| crystal | space group | system | functional | remark | IP [eV] | measured |
|---|---|---|---|---|---|---|
| 4H-SiC | P63mc | (10-10) surface, 10.7 Å film, hydrogen-capped | DFT-PBEsol | - | 4.97 | - |
| AlGa2Sb3(11-20) surface | P3m1 | 6.6 Å slab | DFT-PBE | - | 4.69 | - |
| Janus PtSSe | P3m1 | nanosheet, 2-layer | DFT (r2SCAN) | doubtful | 5.95 | - |
| Na3AsS4(001) surface | I-43m | 7.0 Å slab | DFT-PBEsol | - | 6.18 | - |
| ordered ZrSe1.5S0.5 | Cm | nanosheet, 2-layer | DFT (LDA) | - | 5.74 | - |
| rhombohedral Bi2Se3 | R-3m | nanosheet, 3-layer | hybrid DFT (HSE06) | - | 5.83 | - |
| ordered Ga0.5Al0.5N(110) surface | P4/mmm | 8.3 Å slab | r²SCAN+SOC | - | 4.43 | - |
| SnGeSTe | R3m | (11-20) surface, 4.2 Å film | DFT-PBE | - | 4.79 | - |
| NaC(110) surface | I41/acd | 4.8 Å slab | LAK | - | 4.93 | - |
| Bi2S3 | R-3m | nanosheet, 1 ML | HSE06@PBE | - | 6.80 | - |
| metacinnabar (HgS) | - | (110) slab, 16.6 Å slab | DFT-PBEsol | - | 5.50 | HgS (phase not stated): ionisation energy 5.9 eV (photoelectric threshold) |
| Cd3S2Se(11-20) surface | P3m1 | 8.5 Å slab | revPBE | - | 5.78 | - |
| ordered RbCl0.5Br0.5(110) surface | P4/mmm | 11.6 Å slab | PW91 | - | 5.44 | - |
| ordered Mg0.5Zn0.5Se(11-20) surface | R3m | 8.3 Å slab | DFT (LDA) | - | 6.06 | - |
| GaAl2P2As | P3m1 | (11-20) surface, 3.9 Å film | DFT-PBE | - | 5.57 | - |
| trigonal Te(0001) surface | P3121 | 17.9 Å slab | DFT (r2SCAN) | - | 5.20 | Te (P3121): ionisation energy 4.9 eV (sum of gap and electron affinity) |
| Al2GaLi3O6(100) surface | C2/m | 13.0 Å slab | PBE0@PBE | - | 6.72 | - |
| TiO2(010) surface | Pnma | 7.5 Å slab | RPBE | - | 7.58 | TiO2 (phase not stated): ionisation energy 7.3 eV |
| chalcopyrite AlCuTe2(110) surface | - | 4.2 Å slab | DFT-PBEsol | - | 5.48 | - |
| CdI2-type PtSe2 | - | nanosheet, 1 ML | DFT-PBE | - | 5.65 | - |
| SnSiO4 | Cmmm | (010) surface, 6.4 Å film | PBE+D3(BJ) | - | 7.49 | - |
| Cd2SnO4 | Pbam | (010) surface, 14.9 Å film | DFT (LDA) | - | 6.27 | - |
| ordered GaTe0.25Se0.75 | Cm | nanosheet, 1 ML | DFT (LDA) | doubtful | 5.83 | - |
| BiSb3Te6 | - | nanosheet | AM05 | - | 4.89 | - |